r²SCAN predicts that an In atom (neighbours O at 2.09, 2.14, 2.17, 2.18, 2.29 and 2.29 Å; nearest metal Ga at 3.10 Å; 4.94 Å from the defect) at an O vacancy (charge +1; the missing O was bonded to 1 In, 1 Ga and 1 Zn; nearest metals Ga at 1.9 Å, Zn at 2.1 Å, Zn at 2.6 Å, In at 3.0 Å and Ga at 3.7 Å) in amorphous In-Ga-Zn-O (In:Ga:Zn = 2:1:2) (remark: not checked against measurements; a learned potential made the glass; this method's Ga and In couplings were 30 to 70% too small in two measured radicals; the isotropic part lacks core polarization; this form is never the stable one in HSE06) has an isotropic ¹¹⁵In hyperfine coupling of 75.2 MHz, a principal ¹¹⁵In hyperfine value (smallest in size) of 71.9 MHz, a principal ¹¹⁵In hyperfine value (middle in size) of 72.2 MHz and a principal ¹¹⁵In hyperfine value (largest in size) of 81.5 MHz.

transition-state theory on HSE06-D3(BJ)//r2SCAN+rVV10 gives the reaction O-[C3H9Si]* + Ru(EtCp)2 → O-Ru(EtCp)* + [C3H9Si]EtCp (Ru(EtCp)2 = bis(ethylcyclopentadienyl)ruthenium) at a full inhibitor layer of (dimethylamino)trimethylsilane (bound by SiMe3(NMe2) + H* → SiC3H9* + C2H7N; 3.0 per nm²) on hydroxylated m-ZrO2(-111) surface (4.5 bridging OH/nm²) (1.33 nm² slab cell, gas phase at 10 Pa) (remark: not checked against measurements; from a constrained structure, not a true saddle; with estimated vibrations) a log10 of the rate constant of the reaction from the adsorbed state in s⁻¹ (250 °C) of -50.1.

r²SCAN gives an O atom (bonded to 1 Ga and 2 Zn; 3.21 Å from the defect) at an O vacancy (charge +2; the missing O was bonded to 1 Ga and 2 Zn; nearest metals Zn at 2.5 Å, Zn at 2.5 Å, Ga at 2.9 Å, Ga at 3.1 Å and Ga at 3.4 Å) in amorphous gallium-zinc oxide (1:2 Ga:Zn) (remark: not checked against measurements; a learned potential made the glass; includes a lasting rearrangement of the glass; without the cell's charged background, about 0.2 eV higher per unit of positive charge; with the core hole its sign may differ) an initial-state O 1s binding-energy shift (relative to its element's mean in the defect-free film) of -0.19 eV and an initial-state O 1s binding-energy shift (relative to the same atom without the defect) of 0.25 eV.

r2SCAN molecular dynamics predicts that the recoil ejection of Cl from the surface of initially clean Cu(110) surface with Cl at a coverage of 2.8 × 10¹⁴ cm⁻² (individual trajectory of chlorine recoiling perpendicularly outward from the very top of the slab, initial kinetic energy 4.061 eV, 2 Cl–Cu bonds to the surface, 0 K, 0.72 nm² cell) has a gain in potential energy (at 13 fs) of 0.82 eV, a gain in potential energy (at 24.46 fs) of 1.68 eV, a gain in potential energy (at 41.22 fs) of 2.49 eV, a gain in potential energy (at 62.52 fs) of 3.03 eV, a gain in potential energy (at 84.13 fs) of 3.29 eV and a gain in potential energy (at 115.39 fs) of 3.41 eV.

rev-vdW-DF2 predicts that CH2C(O)O adsorbed on Ru(10-11) has a shortest bond from adsorbate C to surface Ru of 2.19 Å, a shortest bond from adsorbate O to surface Ru of 2.06 Å, a longest C-H bond length within the adsorbate of 1.11 Å, a C-C bond length within the adsorbate of 1.45 Å and a longest C-O bond length within the adsorbate of 1.36 Å.

r²SCAN predicts that an O atom (of a hydroxyl; neighbours In at 2.22 Å (which has 6 O), In at 2.26 Å (6 O), In at 2.60 Å (7 O); H at 0.975 Å; 0.97 Å from the defect) at interstitial H (charge +1; as a hydroxyl; nearest metals In at 2.6 Å, In at 2.7 Å, In at 2.8 Å, Ga at 2.9 Å and In at 3.5 Å) in amorphous In-Ga oxide (In:Ga = 3:1) (remark: not checked against measurements; a learned potential made the glass; without the cell's charged background, about 0.2 eV higher per unit of positive charge; with the core hole its sign may differ) has an initial-state O 1s binding-energy shift (relative to its element's mean in the defect-free film) of 0.94 eV and an initial-state O 1s binding-energy shift (relative to the same atom without the defect) of 1.26 eV.

harmonic transition-state theory on RPBE//rev-vdW-DF2 gives AlHF2* → AlHF* + F* on Al/Ni-terminated NiAl(110) a log10 of the forward rate constant in s⁻¹ (200 °C) of 4.8, a log10 of the forward rate constant in s⁻¹ (300 °C) of 6.3, a log10 of the forward rate constant in s⁻¹ (400 °C) of 7.4, a log10 of the backward rate constant in s⁻¹ (300 °C, per site at unit coverages) of 11.9 and a log10 of the reaction probability per collision from the gas (300 °C) of -0.2.

r²SCAN predicts that an In atom (bonded to 6 O; 3.74 Å from the defect) at interstitial H (charge -1; as a hydroxyl; nearest metals Zn at 2.3 Å, Ga at 2.4 Å, In at 2.6 Å, In at 2.6 Å and In at 2.9 Å) in amorphous In-Ga-Zn-O (In:Ga:Zn = 10:1:1) (remark: such values missed their lab check, which had only other elements; a learned potential made the glass; it may ionize in a larger cell; metals trap two of the electrons, and in HSE06 such forms are almost never as stable as charge +1; includes a lasting rearrangement of the glass; the sign means little, as η is near 1) has a quadrupole coupling C_Q of ¹¹⁵In of 121 MHz and a field-gradient asymmetry η of 0.97.

r²SCAN gives an O atom (bonded to 1 In, 1 Ga and 2 Zn at 1.94 to 2.17 Å) in amorphous InGaZnO4 with a low mass density of 5.53 g cm⁻³ (defect-free, melt-quenched sample 3) (remark: such values missed their lab check; a learned potential made the glass; the sign means little, as η is near 1) a quadrupole coupling C_Q of ¹⁷O of 2.28 MHz and a field-gradient asymmetry η of 0.99.

HSE06 on r2SCAN geometries predicts that nitrogen-doped 4H-SiC (P6_3mc) containing 1.3×10²¹ cm⁻³ of substitutional N_Si (2.78% of that sublattice) (neutral dopant in a periodic supercell, quasi-cubic site with 4 C neighbors, undoped r2SCAN lattice parameters, Cs site symmetry, without SOC) (remark: not checked against measurements; another form is close in energy, and other methods may prefer it; the valence band edge is ill-defined) has a computed mean energy of the lowest minority-spin impurity band in the gap (above the valence band edge) of 0.31 eV, a computed bottom of the lowest minority-spin impurity band in the gap (above the valence band edge) of -0.19 eV, a computed top of the lowest minority-spin impurity band in the gap (above the valence band edge) of 0.67 eV, a filling of the lowest minority-spin impurity band in the gap of 100 %, a share on N of the lowest minority-spin impurity band in the gap of 21 % and a share on N's neighbors of the lowest minority-spin impurity band in the gap of 26 %.

one-shot HSE06 on r2SCAN+rVV10 orbitals and geometries predicts that a free-standing Hf0.5Zr0.5O2 slab (parent phase: tetragonal P42/nmc, orientation: (101), cation layers: 5) (indices based on a 3.6 × 3.6 × 5.2 Å unit cell, layered Hf/Zr ordering, 2 adsorbed H2O per face, 45 Å² surface cell) (remark: not checked against measurements; it may have no barrier to the lower form; sensitive to the arrangement of H; only metastable; the k-mesh can miss a band edge) has an electron affinity (from the bulk band edge, face with the higher vacuum level) of 1.96 eV and an electron affinity (from the bulk band edge, face with the lower vacuum level) of 1.54 eV.

r2SCAN+rVV10//rev-vdW-DF2 predicts that Rh(C2H4)2Cp adsorbed on Rh(111) precovered with 1.3 (Cp) per nm² (periodic surface cell of 1.57 square nanometres) (remark: the same calculation in rev-vdW-DF2 missed its lab check on clean surfaces; the slab's lower magnetic state isn't used) has a formation energy (against Rh(C2H4)2Cp(g)) of -1.44 eV and a change in adsorption energy from the clean surface (positive if weaker) of 0.33 eV.

HSE06 on r2SCAN geometries predicts that an O atom (bonded to 2 In and 1 Zn; 2.49 Å from the defect) at an O vacancy holding one H (charge +1; as H on metal; the missing O was bonded to 2 In and 2 Zn; nearest metals Zn at 2.0 Å, In at 2.3 Å, Zn at 2.4 Å, In at 2.5 Å and Zn at 2.9 Å) in amorphous In-Ga-Zn oxide (In:Ga:Zn = 5:1:6) (remark: such values missed their lab check; a learned potential made the glass) has a quadrupole coupling C_Q of ¹⁷O of 4.65 MHz.

GGA-PBEsol predicts that randomly distributed Al vacancies in Al-Nb compound Al3Nb (space group I4/mmm) (tetragonal D022, Al-site defect fraction 16%, equivalent to 12.0 in every 100 lattice sites) (remark: the lattice partly rebuilt itself on relaxing; a cell changed shape, which a film might not allow; not fully relaxed) has a density of states at the Fermi level of 0.51 states/(eV atom).

r2SCAN on r2SCAN+rVV10 geometries predicts that a C atom (in CH3Cl2Si; bonded to 3 H and Si) of reacted SiMeCl3 (split into CH3Cl2Si (on Co and Si) and Cl (on Co and Si)) on CoSi2(111) without adsorbates, its outer trilayer consisting of one Co plane between two Si planes (coverage 0.91 × 10¹⁴ cm⁻²) (remark: other products may be lower) has a Bader charge of C (ground state) of -0.78 e, a Bader charge of C (with the core hole, counting its charge) of -1.42 e and an adsorbate's gain of Bader electrons with the core hole (which overstates the charge transfer) of 0.58.

r2SCAN+rVV10 predicts that originally adsorbate-free NiSi(010) (space group setting Pnma, shortest cell edge b) after an uptake of 10.6 Br atoms/nm² (in-plane supercell area: 1.13 nm2) (remark: a rebuilt layer, which a real surface needn't reach; the starting surface has a lower form) has a mean Bader charge before the modification (surface Si bonded to 1 Br of the added atoms) of 0.29 e, a mean Bader charge after the modification (surface Si bonded to 1 Br of the added atoms) of 0.91 e, a mean length of the intact back bonds to Ni, Si before the modification (surface Si bonded to 1 Br of the added atoms) of 2.372 Å and a mean length of the intact back bonds to Ni, Si after the modification (surface Si bonded to 1 Br of the added atoms) of 2.298 Å.